When TiW (space group Cmmm) is calculated with r2SCAN, the lowest optical phonon at the zone centre (negative if imaginary) is 149.3 cm⁻¹.